Computed values

crystal; symmetry; system; theory; substitution energy [eV]
B1 lithium fluoride; -; Cd_Li, 1 in 16; MACE-MPA-0 (machine-learned potential); 4.1
LiB2C4; Cmmm; Al_B, 1 in 8; MACE-MPA-0 (machine-learned potential); 2.0
HfTaNbC3; I4mm; Ti_Nb, 1 in 5; PBE; -0.7
In2SeS; -; As substituting for Se in a sheet, 1 in 8; PBEsol; 1.9